Task: estimate the DFT-r2SCAN result for Pt3Co (space group Pm-3m, no. 221).
Answer: shear modulus 97 GPa and Young's modulus E 257 GPa

Q: What does r2SCAN+rVV10 give for SrSi (space group Immm, no. 71)?
A: The shear modulus is 34 GPa and the Young's modulus E is 83 GPa.